First-principles data

- TaPt₂S₂Se₄ [P3m1, trigonal], -1% strain applied along the [11-20] axis: LDA density of states within about 0.2 eV of the Fermi energy 0.277 states/eV per atom
- TiCo₃ [Fm-3m, cubic]: LDA density of states within about 0.2 eV of the Fermi energy 2.108 states/eV per atom, average band velocity magnitude at EF 1.119 10⁵ m/s, spin polarisation of the electronic states near the Fermi level -81.60 %, highest spin magnetic moment among all atomic sites 1.390 μ_B
- Zr3Ga3Al2 [Pmmm], +1.5% biaxial strain in the (100) plane, other dimensions held: optB86b-vdW density of states within about 0.2 eV of the Fermi energy 0.516 states/eV per atom
- FeCo₃B₄ [Pm, monoclinic]: GGA-PBEsol density of states within about 0.2 eV of the Fermi energy 0.546 states/eV per atom, spin polarisation of the electronic states near the Fermi level -44.83 %, highest spin magnetic moment among all atomic sites 0.810 μ_B
- WPt₂Co [Cmcm, orthorhombic], same cell size and shape as WRh₂Co: HSE06 density of states within about 0.2 eV of the Fermi energy 0.450 states/eV per atom, spin polarisation of the electronic states near the Fermi level -12.48 %, highest spin magnetic moment among all atomic sites 2.136 μ_B
- MoCo₃Si₅ [P3m1, trigonal], same cell size and shape as MoPt₃Si₅: r²SCAN (remark: doubtful: a control may not isolate what it is meant to, or may not be quite as described) density of states within about 0.2 eV of the Fermi energy 0.480 states/eV per atom, elastic stiffness constant C11 165.0 GPa, elastic stiffness constant C12 13.88 GPa, elastic stiffness constant C13 -73.10 GPa, elastic stiffness constant C33 -169.5 GPa, elastic stiffness constant C44 13.26 GPa
- NiCoSn₈ [C222, orthorhombic]: r2SCAN+rVV10 density of states within about 0.2 eV of the Fermi energy 0.396 states/eV per atom
- α-ThSi2-type LaSi₂: HSE06 density of states within about 0.2 eV of the Fermi energy 0.378 states/eV per atom
- Pd₂Al₃ [P6₃/mmc, hexagonal]: WC density of states within about 0.2 eV of the Fermi energy 0.409 states/eV per atom
- Ni₃AgCu₂Al₂ [Pmmm, orthorhombic]: HSE06 density of states within about 0.2 eV of the Fermi energy 0.201 states/eV per atom, Hill-averaged shear modulus GH 67.52 GPa, polycrystalline Young's modulus (Hill) 176.6 GPa, Hill-averaged Poisson ratio 0.308, longitudinal acoustic velocity (polycrystalline average) 5.567 km/s, polycrystalline shear wave velocity 2.933 km/s
- W₂TiSi₂C₅ [P3m1, trigonal]: GGA-PBEsol (remark: doubtful: the average over energy may be far from the value at the Fermi level itself, and can even change the other way) density of states within about 0.2 eV of the Fermi energy 0.506 states/eV per atom
- Ba3Sr5Mg [Imm2], +1.5% biaxial strain in the (010) plane, other dimensions held: MS1 density of states within about 0.2 eV of the Fermi energy 1.079 states/eV per atom
- Ru₅Ge [Cmmm, orthorhombic], same cell size and shape as Ni₅Ge: GGA-PBEsol density of states within about 0.2 eV of the Fermi energy 0.851 states/eV per atom
- FeCo2Pt5Ni2 [P2/m]: PBEsol+SOC density of states within about 0.2 eV of the Fermi energy 1.132 states/eV per atom, highest spin magnetic moment among all atomic sites 2.893 μ_B, maximum absolute local orbital moment 0.082 μ_B
- VMoS2Se2 [R3m], -2.4% biaxial strain in the (0001) plane, other dimensions held: rev-vdW-DF2 density of states within about 0.2 eV of the Fermi energy 0.320 states/eV per atom, spin polarisation of the electronic states near the Fermi level -19.27 %, highest spin magnetic moment among all atomic sites 0.640 μ_B, strain energy 16.14 meV atom⁻¹, mean in-plane normal stress in the tension-positive convention -5.863 GPa
- Ti₂NbSb [Ama2, orthorhombic], under biaxial strain of -1.5% in the (001) plane: HSE06 density of states within about 0.2 eV of the Fermi energy 0.806 states/eV per atom
- Sc₃ZnO [Cmcm, orthorhombic]: GGA-PBEsol density of states within about 0.2 eV of the Fermi energy 0.603 states/eV per atom
- TaMoS₂Se₂ [R3m, rhombohedral]: HSE06+D3(BJ) density of states within about 0.2 eV of the Fermi energy 0.275 states/eV per atom
- CdMnSi [P4/nmm, tetragonal], same cell size and shape as MgMnSi: LDA density of states within about 0.2 eV of the Fermi energy 0.543 states/eV per atom, spin polarisation of the electronic states near the Fermi level -1.90 %, highest spin magnetic moment among all atomic sites 1.764 μ_B
- Ti₆Ge₂Si [P-62m, hexagonal]: HISS+SOC density of states within about 0.2 eV of the Fermi energy 0.406 states/eV per atom
- AlBiS [Cmc21], -2% biaxial strain in the (001) plane: HSE06 density of states within about 0.2 eV of the Fermi energy 0.129 states/eV per atom
- MoRu₂Ni [P4/mmm, tetragonal]: GGA-PBEsol density of states within about 0.2 eV of the Fermi energy 0.697 states/eV per atom, average band velocity magnitude at EF 4.446 10⁵ m/s
- Sc4CoCu3 [P4/mmm]: HSE06 density of states within about 0.2 eV of the Fermi energy 0.539 states/eV per atom, spin polarisation of the electronic states near the Fermi level 10.13 %, Hill-averaged shear modulus GH 45.28 GPa, polycrystalline Young's modulus (Hill) 115.7 GPa, elastic stiffness constant C11 140.3 GPa, elastic stiffness constant C12 64.13 GPa
- ThCu₂Sb₂ [P-3m1, trigonal], under biaxial strain of +1.5% in the (0001) plane: GGA-PBEsol density of states within about 0.2 eV of the Fermi energy 0.180 states/eV per atom, strain energy 5.863 meV atom⁻¹, mean in-plane normal stress in the tension-positive convention 2.724 GPa
- rock-salt YS [Fm-3m, cubic]: SOGGA11 density of states within about 0.2 eV of the Fermi energy 0.444 states/eV per atom, average band velocity magnitude at EF 8.940 10⁵ m/s
- YPo [P6₃/mmc, hexagonal]: HSE06 density of states within about 0.2 eV of the Fermi energy 0.562 states/eV per atom, Hill-averaged shear modulus GH 25.47 GPa, polycrystalline Young's modulus (Hill) 66.45 GPa, elastic stiffness constant C11 84.23 GPa, elastic stiffness constant C12 37.40 GPa, elastic stiffness constant C13 44.39 GPa
- Ag [Im-3m], at 10 GPa: HSE06 density of states within about 0.2 eV of the Fermi energy 0.239 states/eV per atom, average band velocity magnitude at EF 16.04 10⁵ m/s
- In₅N₂Sb₃ [Imm2, orthorhombic], +1.6% strain along [010], no Poisson relaxation: r²SCAN density of states within about 0.2 eV of the Fermi energy 0.244 states/eV per atom, strain energy 2.311 meV atom⁻¹, uniaxial stress (tension positive) 2.086 GPa
- Fe2Sb3 [R-3c], +1.5% biaxial strain in the (0001) plane: rVV10 density of states within about 0.2 eV of the Fermi energy 0.883 states/eV per atom, spin polarisation of the electronic states near the Fermi level -19.50 %, highest spin magnetic moment among all atomic sites 0.802 μ_B
- TiVMo₂O₆ [R3, rhombohedral], -1% strain applied along the [0001] axis: r²SCAN density of states within about 0.2 eV of the Fermi energy 0.542 states/eV per atom, uniaxial stress (tension positive) -0.218 GPa
- Ti₂V₂CN₃ [Cmmm, orthorhombic], +3.6% strain applied along the [001] axis: r²SCAN density of states within about 0.2 eV of the Fermi energy 0.468 states/eV per atom, strain energy 16.65 meV atom⁻¹, uniaxial stress (tension positive) 15.70 GPa
- NbPt₂Se₃Te₃ [P3m1, trigonal]: LDA density of states within about 0.2 eV of the Fermi energy 0.486 states/eV per atom